compound  symmetry  case  functional  remark  result
one calcium atom on an unsupported, defect-free monolayer of 1T-HfS$_{2}$  -  -  rev-vdW-DF2 on r²SCAN+rVV10 geometries  the same calculation in r2SCAN+rVV10 missed its lab check  E$_{bind}$ at the most favourable binding site, free-atom reference, positive when bound 3.47 eV
Si(111) with a monolayer of H (one on each outermost Si atom)  -  etch step (*Si)GeH3 + H2O(g) → *SiH + GeH3(OH)(g) (H2O breaking the last Ge-Si back bond), simulation cell of 1.15 nm²  r²SCAN+rVV10  -  ZPE correction to the activation energy from the adsorbed state 0.03 eV; vibrational zero-point correction to the saddle-point energy relative to the infinitely separated reactants 0.04 eV; ΔZPE for reactant adsorption 0.01 eV; zero-point correction ΔE$_{ZPE}$ to the energy of reaction from isolated reactants to isolated products -0.01 eV
gaseous InCl3(thf)  -  name: trichloro(tetrahydrofuran)indium  B2GP-PLYP-D3(BJ)//ωB97X-D3(BJ)  not checked against measurements  vertical ionisation energy (VIE) 10.89 eV; ionization energy (adiabatic) 9.90 eV; EA_vert 0.13 eV; adiabatic electron affinity (AEA) with the anion as a loose complex of fragments 1.47 eV; anion VDE (anion is a weakly bound complex of fragments) 3.66 eV
SiH$_{3}$N(CH$_{3}$)$_{2}$/TaSi$_{2}$(10$\bar{1}$2) (Si-terminated)  -  -  rev-vdW-DF2  this method missed its lab check on binding energies; some starts fell apart, so it may be short-lived  free energy of adsorption with harmonic vibrational contributions at 200 °C and 10 Pa -0.19 eV; free energy of adsorption with harmonic vibrational contributions at 300 °C and 10 Pa 0.11 eV; free energy of adsorption with harmonic vibrational contributions at 400 °C and 10 Pa 0.41 eV
inward diffusion of O at the Al/Sc-terminated Al3Sc(111) surface  -  the most weakly bound atom of an adsorbed layer of 10.3 O atoms/nm² (9 per cell), with the others left on the surface, from its most stable site on the surface to that up to 2.15 Å deep  BEEF-vdW on rescaled rev-vdW-DF2 geometries  not checked against measurements; the layer reconstructs the surface, and other reconstructions may be lower  overall energy barrier without zero-point correction 1.48 eV
Bi adatom on free-standing monovacancy graphene (one C atom missing)  -  -  RPBE on r²SCAN+rVV10 geometries  not checked against measurements  penetration barrier through the sheet from the landing site 7.23 eV
a-InGaZnO$_{4}$ model prepared by cooling at 3 K/ps  -  O atom (bonded to 3 In and 1 Zn; 2.58 Å from the defect) at an O vacancy holding one H (charge +1; as H on metal; the missing O was bonded to 2 Ga and 1 Zn; nearest metals Ga at 1.8 Å, Ga at 2.0 Å, Zn at 2.7 Å, Zn at 2.9 Å and Zn at 3.2 Å)  HSE06 on r²SCAN geometries  such values missed their lab check; a learned potential made the glass  C_Q(¹⁷O) 2.01 MHz
Ru(EtCp)2 adsorbed on Ru(0001)  -  -  rev-vdW-DF2  -  shortest C–Ru bond length between adsorbate and surface 2.36 Å; shortest H–Ru bond length between adsorbate and surface 1.98 Å; longest C-C bond length in the adsorbate 1.53 Å; d$_{max}$(Ru-C) within the adsorbate 2.23 Å; C-H bond length of the adsorbed species 1.14 Å
gallium-doped ZrO$_{2}$ in the polar Pca2_1 phase, Ga on 6.25% of cation sites with compensating V_O on 1.56% of O sites  -  (111)-oriented film, ε = +1% (biaxial), one Zr$_{30}$Ga$_{2}$O$_{63}$ special quasirandom structure, monodomain, x1 along the long cell axis, x3 along P referenced to fluorite  r2SCAN  not checked against measurements  C11 274 GPa; C22 362 GPa; C33 378 GPa; C23 123 GPa; C13 82 GPa; C12 101 GPa
BHOC(CH3)(CHC(CH3)(O)) adsorbed on Cu(111)  -  -  rev-vdW-DF2  some starts fell apart, so it may be short-lived  q$_{Bader}$(ads) -0.26 e; ΔΦ (after minus before adsorption) at one adsorbate per 0.9 nm² -0.99 eV; wavenumber of the stiffest harmonic adsorbate mode 3072 cm^-1
GaAs  F-43m  in shear on (111) along [11-2], other stresses relaxed  r2SCAN  -  modulus of rigidity at low strain 39 GPa
180°-twisted HfSe$_{2}$ bilayer with AbC AcB stacking  -  stacking read from the bottom up, capitals denote anions, electrostatically doped in a symmetric double-gate geometry, carrier temperature 300 K, ions clamped  rev-vdW-DF2  not checked against measurements  p_1/p$_{tot}$ (layers numbered from the bottom) at hole doping p$_{tot}$ = 3×10¹³ cm⁻² 0.57; p_2/p$_{tot}$ (layers numbered from the bottom) at hole doping p$_{tot}$ = 3×10¹³ cm⁻² 0.43; p_1/p$_{tot}$ (layers numbered from the bottom) at hole doping p$_{tot}$ = 1×10¹³ cm⁻² 0.66; p_2/p$_{tot}$ (layers numbered from the bottom) at hole doping p$_{tot}$ = 1×10¹³ cm⁻² 0.34; p_1/p$_{tot}$ (layers numbered from the bottom) at hole doping p$_{tot}$ = 0.3×10¹³ cm⁻² 0.74; p_2/p$_{tot}$ (layers numbered from the bottom) at hole doping p$_{tot}$ = 0.3×10¹³ cm⁻² 0.26
short-circuited TiB$_{2}$(0001)/Al$_{0.75}$Sc$_{0.25}$N(0001)/TiB$_{2}$(0001) capacitor with a wurtzite film and Ti-terminated electrodes  -  abrupt-interface single-domain slab with 8 cation planes, minority cations forming ordered zigzag chains, film lattice imposed in plane on AlB$_{2}$-type TiB$_{2}$  LDA on r²SCAN+rVV10 geometries  the same calculation in HSE06 missed its lab check; the electrode is strained by up to 6.8%  electron barrier Φ$_{e}$ at the interface with negative bound polarization charge 0.96 eV; φ$_{Bn}$ at the interface where P points from the film into the electrode 1.32 eV; hole barrier height for polarization directed away from the interface 2.64 eV; Schottky barrier for holes Φ$_{Bp}$ (P toward the contact) 2.28 eV
amorphous In-Ga-Zn oxide (In:Ga:Zn = 3:1:1)  -  Zn atom (neighbours O at 1.90, 1.92, 2.07 and 2.11 Å; nearest metal In at 3.08 Å; 4.74 Å from the defect) at an O vacancy holding two H (charge +1; as two H on metals; the missing O was bonded to 1 In and 3 Zn; nearest metals Zn at 2.0 Å, Zn at 2.1 Å, In at 2.2 Å, Zn at 2.8 Å and Zn at 3.3 Å)  r2SCAN  a learned potential made the glass; the structure isn't a minimum in HSE06; the isotropic part lacks core polarization; this form is never the stable one in HSE06  contact hyperfine coupling to the Zn-67 nucleus -9.7 MHz; principal value of A(⁶⁷Zn) with the smallest magnitude -7.3 MHz; intermediate-magnitude principal value of the ⁶⁷Zn hyperfine tensor -9.5 MHz; ⁶⁷Zn hyperfine principal value (largest in magnitude) -12.4 MHz
aqueous-phase hydrolysis of the Si-Ge linkage by water in the SiH(GeH$_{3}$)F-GeH$_{3}$ cluster representing SiGe  -  +3 explicit H2O, pure H2O, associative  r²SCAN-D4/SMD//B3LYP-D4  this method missed its lab check  free energy of the pre-reaction complex with respect to the isolated reactants at 25 °C 22.7 kJ mol⁻¹; relative free energy ΔG of the adduct IM1 at 25 °C (separated reactants taken as zero) 57.8 kJ mol⁻¹; ΔG‡(TS2) with respect to the separated reactants for Si–Ge bond scission at 25 °C 68.7 kJ mol⁻¹; Gibbs free energy of the second intermediate (bond cleaved, new group on the central atom) relative to the separated reactants at 25 °C 58.3 kJ mol⁻¹; G(product complex) − G(separated reactants) at 25 °C -69.5 kJ mol⁻¹
gas-phase reaction Ni(PF3)4 → Ni(PF3)3 + PF3  -  -  a collision-limit estimate on r²SCAN-D4//PBE0-D3(BJ)  not checked against measurements  log₁₀ of the upper-bound high-pressure-limit rate coefficient in s⁻¹ at 200 °C 2.2; log₁₀ of the upper-bound high-pressure-limit rate coefficient in s⁻¹ at 300 °C 5.5; log₁₀ of the upper-bound high-pressure-limit rate coefficient in s⁻¹ at 400 °C 7.9
the aqueous cleavage of the Si-C bond of Si(OH)3-CH2SiH3 (a cluster model of SiC or SiCO) by H3PO4  -  3 further explicit waters, etchant at 1 mol/L, dissociative path  B3LYP-D4/C-PCM  this method missed its lab check  Gibbs free energy increase at 25 °C between the two points that define the ωB97M-V barrier 140.1 kJ mol⁻¹
otherwise H-terminated Ge(110)  -  band of the Ge-H stretch of GeH bonded to three Ge (mixed with the Si-H stretch of SiH bonded to Ge; one mode per cell) at the reacting site after the step SiH3* → SiH* + H2(g) (at two bonded surface atoms (Ge-SiH3 and Ge-H)), in-plane cell area of 1.4 nm²  rev-vdW-DF2  not checked against measurements; the product may have lower forms  IR intensity per cell with the field normal to the surface 9.6 km/mol
Σ51 (117)[1-10] symmetric tilt grain boundary in rock-salt TiN  -  -  r²SCAN + Landauer transport  this method missed its lab check on pure metals' clean boundaries; may not be converged  resistance–area product (RA) 1.82 fΩ m²; electron reflection coefficient R (mean) 67.9 %; Landauer conductance divided by cross-sectional area 0.3724 ×10¹⁵ S/m²
polar Pca2₁ phase of HfO$_{2}$ with 6.25 cat.% Sc and F on 3.12% of anion sites  -  cell and ions relaxed to zero stress, single Hf$_{30}$Sc$_{2}$O$_{62}$F$_{2}$ SQS cell, single-domain state, 1 along the long axis, 3 along P measured from the fluorite phase  PBEsol  not checked against measurements  C11 383 GPa; C22 389 GPa; C33 385 GPa; C23 129 GPa; C13 114 GPa; C12 148 GPa
ruthenium aluminide (RuAl)  Pm$\bar{3}$m  Cr_Al at the unstable stacking fault (USF) of the [001](110) slip system  r2SCAN  this method probably overstates the magnetism  local magnetic moment on Cr in the site adjacent to the fault plane 0.19 μ_B; local magnetic moment on Cr in the bulk-like region away from the fault 0.01 μ_B
beta-silicon nitride  -  Nb-for-Si substitution (Nb$_{\mathrm{Si}}$), M$_{tot}$ = 1 μ_B at q = 0, M$_{tot}$ = 2 μ_B at q = -1  DD-r²SCAN  such values missed their lab check  Franck–Condon relaxation energy in charge state 0 after a vertical transition from charge state -1 0.85 eV; dimensionless Huang–Rhys coupling constant S for the defect relaxing in charge state 0 from its charge -1 geometry 18; effective mode energy in charge state 0, one-dimensional 0/-1 configuration coordinate 39 meV; Franck–Condon relaxation energy in charge state -1 after a vertical transition from charge state 0 0.86 eV; dimensionless Huang–Rhys coupling constant S for the defect relaxing in charge state -1 from its charge 0 geometry 18; effective mode energy in charge state -1, one-dimensional 0/-1 configuration coordinate 40 meV
product complex of the gas-phase reaction Hf(N(CH3)2)4 + Si(NH2)4 → Hf(NHSi(NH2)3)(N(CH3)2)3 + HN(CH3)2  -  singlet; second reactant: a molecular model of an amino group; surface modeled: silicon nitride  ωB97M-V//ωB97X-D3(BJ)  not checked against measurements  H(298 K) − ΣH(free reactants, 298 K) -112.1 kJ mol⁻¹
amorphous SiCN:H dielectric whose H atomic fraction is 21% (represented by Si$_{46}$N$_{32}$C$_{26}$H$_{28}$)  -  one Ar atom, at the bottleneck of one simulation cell, in a ring of 6 Si, 3 C and 3 N atoms, centered 1.29 Å from the nearest atom of the unperturbed glass, shortest contact Ar–H 1.98 Å  r²SCAN on r²SCAN+rVV10 geometries  not checked against measurements; the glass is a bond-switching model  gas permeation barrier, taken as the maximum insertion energy along the easiest path through the glass with respect to the free gas 5.07 eV; diffusion energy barrier ΔE$_{diff}$ (top of the easiest pathway through the glass, with the lowest-energy site as zero) 4.98 eV
the first transition state in the aqueous oxidation of the Si-Si bond of Si(OH)2-Si on an edge of a ten-atom cage cut from silicon and capped with H, as on a (100) face (a cluster model of silicon) by HO2⁻  -  3 further explicit waters, etchant at 1 mol/L, multistep oxidation; at this point: Si-O forms  ωB97M-V/SMD//B3LYP-D4  -  Wiberg index of the scissile Si–Si bond to the leaving group 0.83; IAO charge on the central Si atom 1.17 e; IAO charge q(Si) of the leaving atom -0.06 e; bond order (Wiberg) of the nascent Si–O bond 0.18
amorphous In-Ga mixed oxide with a molar In-to-Ga ratio of 1:1  -  In atom (bonded to 6 O at 2.13 to 2.32 Å), sample 4, generated by quenching, no defect introduced  HSE06 on r²SCAN geometries  such values missed their lab check, which had only other elements; a learned potential made the glass  ¹¹⁵In C_Q -215 MHz
P21/c-phase ZrO$_{2}$ with 6.25% of the cation sites taken by Ta and 3.12% of the anion sites taken by N  -  stress-free, Zr$_{30}$Ta$_{2}$O$_{62}$N$_{2}$ SQS supercell, one configuration  PBEsol  not checked against measurements  direction-averaged optical permittivity 5.48
bare (111) facet of bixbyite-structured In$_{2}$O$_{3}$  -  top In atom (originally bonded to 5 O) carrying 1 SCH3 (the surface has 1 H on its O atoms), surface area of 1.78 nm² per cell  r²SCAN+rVV10  a state may be metastable  Bader charge on In 1.82 e; overall QTAIM (Bader) charge of the ligands -0.50 e; outward shift of the In atom 0.20 Å; minimum In-surface bond length 2.14 Å; number of bonds still linking the In atom to the surface 5
molecular O$_{2}$ interstitial defect in amorphous GaZnO (Ga/Zn = 2/1)  -  next to a cavity, relaxed structure at charge 0: triplet O$_{2}$ bound to Zn through one O at 2.44 Å, second O not metal-bound  HSE06 (relaxed in HSE06)  a learned potential made the glass; not checked against measurements, and a related check on crystals missed; one site in one model  correlation energy U including structural relaxation 0.21 eV
methyl-terminated OSG (SiCOH) with Me/Si ≈ 0.67 (Si$_{27}$C$_{18}$O$_{45}$H$_{54}$ cell)  -  reaction Si-CH3 + NH3 → Si-NH2 + CH4 of one molecule with one Si-CH3 bond, at the TS, single site selected for low E$_{TS}$, initial d(Si–C) = 1.83 Å, attacked Si bonded to 3 O + 1 C, leaving C to 3 H + 1 Si at θ = 110°, 110°, 113° from this bond  r²SCAN+rVV10  the glass is a bond-switching model  imaginary frequency ν‡ with the rest of the glass network frozen 1215 cm^-1; distance of the departing carbon atom from the attacked silicon atom 2.36 Å; Si(attacked)–N(molecule) distance 1.83 Å; internuclear distance r from the transferred H to the N of the attacking molecule 1.19 Å; distance between the leaving-group carbon and the transferring hydrogen 1.55 Å
gaseous CF3CHFCF3  -  name: 1,1,1,2,3,3,3-heptafluoropropane  PBE0-D3(BJ)//ωB97X-D3(BJ)  -  vertical ionisation energy (VIE) 13.20 eV; ionization energy (adiabatic) 12.06 eV
gaseous Rh(SiH3)(CO)2  -  name: dicarbonyl(silyl)rhodium  ωB97M-V//ωB97X-D3(BJ)  -  Rh 4d AO contribution to the ionized MO (vertical ionization) 78 %; Rh 5s AO contribution to the ionized MO (vertical ionization) 12 %; Si 3p AO contribution to the ionized MO (vertical ionization) 6 %; rms radius of the orbital vacated by ionization without geometry relaxation 1.3 Å